Calculated properties

| Crystal | Symmetry | System | Method | Remark | Effective mass of electrons [mₑ] |
|---|---|---|---|---|---|
| hexagonal SrNiO3 | - | +0.8% (11-20) biaxial strain | r²SCAN | doubtful | 1.39 |
| CISb | Pmmn | - | r²SCAN+D3(BJ) | - | 0.68 |
| Ca8BiPTe4Br2 | C222, orthorhombic | - | HSE | - | 0.36 |
| SrTiV2O8 | C2/m, monoclinic | - | r²SCAN | - | 1.16 |
| kesterite Cu2ZnSnS4 | - | P = 16 GPa | HSE | - | 0.21 |
| C6H6O7 | P212121, orthorhombic | - | rVV10 | doubtful | 6.18 |
| C5H5ClIN | P21/m | - | r²SCAN+D4 | doubtful | 2.82 |
| Pb2Te3 | C2/c | - | mTASK | doubtful | 0.47 |
| C14H12N2O4 | P-1, triclinic | - | PBEsol+D3(BJ) | doubtful | 3.01 |
| AgAlTiSe4 | I-4, tetragonal | cell parameters taken from AgAlSnSe4 | HSE | - | 0.93 |
| AgBC4N4 | P-43m, cubic | P = 6 GPa | r²SCAN | - | 2.80 |
| Ba2AlNbO6 | Fm-3m, cubic | - | GGA-PBEsol | doubtful | 0.96 |
| Mg2AgBr5 | Cmcm, orthorhombic | - | vdW-DF2 | - | 0.30 |
| Cs2AuAs | Cmcm | - | PBEsol+D3(BJ) | - | 0.43 |
| C5H5BO4 | P21/c, monoclinic | -1.2% (001) biaxial strain | rVV10 | - | 5.04 |
| PbHg2ZnTe4 | P-4m2, tetragonal | - | MGGAC | - | 0.21 |
| PbBi2Ta2O9 | I4/mmm, tetragonal | - | r²SCAN | - | 0.47 |
| CHI3 | P63, hexagonal | P = 8 GPa | rVV10 | - | 0.41 |
| Ruddlesden-Popper Sr2TiO4 | - | +1% (001) biaxial strain | DFT-LDA | doubtful | 0.61 |
| NaHg2InS4 | Cm, monoclinic | - | GGA-PBEsol | - | 0.08 |
| KMgBiI6 | P312, trigonal | P = 3 GPa | GGA-PBEsol | - | 0.59 |
| CsAgAu2Se2 | C2/m, monoclinic | -1.6% (001) biaxial strain | GGA-PBEsol | - | 0.42 |
| cubic NaTaO3 | Pm-3m | - | HISS | - | 0.42 |
| LaNi2TaO6 | R3, rhombohedral | - | TASK | - | 3.52 |
| Cd3Zn3Se5Te | P3m1 | +1.6% biaxial strain in the (0001) plane | MS-PBEl | - | 0.09 |
| Ga3AlN4 | Cm | - | GGA-PBEsol | - | 0.21 |
| Na4CdAs2 | R-3m, rhombohedral | -1.2% (0001) biaxial strain | r²SCAN | - | 0.18 |
| urea (CH4N2O) | - | P = 2 GPa | HISS | - | 0.80 |
| C8H8N2O2 | C2/c, monoclinic | P = 3 GPa | HISS | - | 1.30 |
| Cu3NbSeTe3 | R3m | - | WC | - | 0.96 |
| KBaP | F-43m, cubic | +1.2% (110) biaxial strain | r²SCAN | - | 0.28 |
| C3H3BrO2 | Cmc21, orthorhombic | P = 1 GPa | r²SCAN+D3(BJ) | - | 3.00 |